H interstitial near the Si(001) interface with HfSiO₄, a-HfSiO₄, 0.2 Å from interface 2 (bottom Si(001) face against HfSiO₄), 1 O neighbours for q = +1, 1 Si neighbours for q = -1 by DFT-HSE06 (remark: one site in one model; this method missed its lab check; includes rebonding) → optical (vertical) transition level ε_opt(0→-1) above the valence band edge of Si 1.15 eV, lattice relaxation energy following the vertical 0 → -1 transition 0.44 eV, optical (vertical) transition level ε_opt(-1→0) above the valence band edge of Si 0.16 eV, lattice relaxation energy following the vertical -1 → 0 transition 0.55 eV, configuration coordinate displacement ΔQ for the 0/-1 transition 3.3 amu^½ Å
V_Si near the HfO₂/Si(001) interface, on the Si side, 1.7 Å from interface 1 (HfO₂ on the top (001) face of Si), site with 4 Si nearest neighbors by DFT-HSE06 (remark: one site in one model; the defect moves or rebonds away from this site; includes a wider rearrangement of the stack; not converged with the cell's size; this method missed its lab check; includes rebonding) → optical (vertical) transition level ε_opt(0→+1) above the valence band edge of Si -0.01 eV, lattice relaxation energy following the vertical 0 → +1 transition 0.14 eV, configuration coordinate displacement ΔQ for the +1/0 transition 28.9 amu^½ Å
O interstitial near the Si(001) interface with Si₂N₂O, 0.6 Å deep in the Si from interface 2, bonds to 2 Si at charge 0 vs. 2 Si at charge -2 by DFT-HSE06 (remark: one site in one model; one charge is only metastable; its rebonding leaves an atom further out short of a bond; the defect moves or rebonds away from this site; this method missed its lab check; includes rebonding) → optical (vertical) transition level ε_opt(-1→-2) above the valence band edge of Si 1.43 eV, lattice relaxation energy following the vertical -1 → -2 transition 1.57 eV, configuration coordinate displacement ΔQ for the -1/-2 transition 9.9 amu^½ Å
interstitial H near the interfaces of Hf₀.₅Zr₀.₅O₂ over SiO₂ on Si(001), defect 0.7 Å deep in amorphous SiO₂ from its interface (no. 1) with the top surface of (001)-oriented Si, bonding to 2 Si at net charge +1 and 1 Si at -1 by DFT-HSE06 (remark: one site in one model; a metastable level; its rebonding leaves an atom further out short of a bond; not converged with the cell's size; its depth differs with its charge; this method missed its lab check; includes rebonding) → optical (vertical) transition level ε_opt(0→-1) above the valence band edge of Si 1.34 eV, lattice relaxation energy following the vertical 0 → -1 transition 0.65 eV, configuration coordinate displacement ΔQ for the 0/-1 transition 19.5 amu^½ Å
interstitial Si near the interface of SiO2 on Si(001) (model 3), 5.4 Å deep in the Si from interface 1, bonds to 4 Si at charge +2 vs. 4 Si at charge -1 by DFT-HSE06 (remark: one site in one model; a metastable level; its depth differs with its charge; this method missed its lab check; includes rebonding) → optical (vertical) transition level ε_opt(+1→+2) above the valence band edge of Si 0.25 eV, lattice relaxation energy following the vertical +1 → +2 transition 0.34 eV, configuration coordinate displacement ΔQ for the +2/+1 transition 22.6 amu^½ Å